Calculated properties

KAgHfSe2S [P21/m] was studied in hybrid DFT (HSE06), where its calculated min. direct gap equals 1.78 eV, its calculated band gap with SOC equals 1.63 eV and its calculated min. direct gap (incl. SOC) equals 1.72 eV.
Within hybrid DFT (HSE06), Ba2Mg3H10 [C2/m] is found to have a calculated min. direct gap of 4.47 eV and a calculated band gap with SOC of 4.03 eV.
Within hybrid DFT (HSE06), C15H13Cl4N3Zn [Imm2] is found to have a calculated min. direct gap of 3.30 eV and a calculated band gap with SOC of 3.30 eV.
La3Al2CrO9 [P-3m1] was studied in hybrid DFT (HSE06), where its calculated min. direct gap equals 4.17 eV.
Within hybrid DFT (HSE06), Na2TlIrF8 [Cmmm] is found to have a calculated min. direct gap of 1.63 eV, a calculated band gap with SOC of 1.33 eV and a calculated min. direct gap (incl. SOC) of 1.37 eV.
Within r2SCAN+rVV10, Ba8AuP5 [I-4] is found to have a calculated min. direct gap of 1.21 eV and a calculated band gap with SOC of 0.93 eV.
Within hybrid DFT (HSE06), V7O13 [P1] is found to have a calculated min. direct gap of 1.26 eV.
Ba2ZnO3 [C2/c] was studied in GW (G0W0@r2SCAN), where its calculated min. direct gap equals 4.87 eV, its quasiparticle renormalization factor Z at the VBM equals 0.76, its quasiparticle residue at the bottom of the conduction band equals 0.83, its calculated band gap with SOC equals 4.87 eV and its calculated min. direct gap (incl. SOC) equals 4.87 eV.
Within hybrid DFT (HSE06), BaCr4Sb2O12 [I4/m] is found to have a calculated min. direct gap of 4.74 eV and a calculated band gap with SOC of 4.67 eV.
Ca6P2N [P21/c] was studied in hybrid DFT (HSE06), where its calculated min. direct gap equals 0.25 eV.
ZnAlSbTe [R3m] was studied in GW (G0W0@r2SCAN), where its calculated min. direct gap equals 2.28 eV, its quasiparticle renormalization factor Z at the VBM equals 0.78, its quasiparticle residue at the bottom of the conduction band equals 0.80, its calculated band gap with SOC equals 2.06 eV and its calculated min. direct gap (incl. SOC) equals 2.06 eV.
Within hybrid DFT (HSE06), SrPdBr5 [C2/c] is found to have a calculated min. direct gap of 1.10 eV.
Within DFT (r2SCAN), RbCrIO6 [C2] is found to have a calculated min. direct gap of 1.05 eV and a calculated band gap with SOC of 1.00 eV.
Within hybrid DFT (HSE06), K6OI2Cl2 [C2/m] is found to have a calculated min. direct gap of 3.00 eV, a calculated band gap with SOC of 3.00 eV and a calculated min. direct gap (incl. SOC) of 3.00 eV.
Within hybrid DFT (HSE06), YVCo2Sb2 [Pmn21] is found to have a calculated min. direct gap of 1.34 eV, a calculated band gap with SOC of 1.26 eV and a calculated min. direct gap (incl. SOC) of 1.31 eV.
Ce2At3Br3 [P-6] was studied in r2SCAN+rVV10, where its calculated min. direct gap equals 1.02 eV.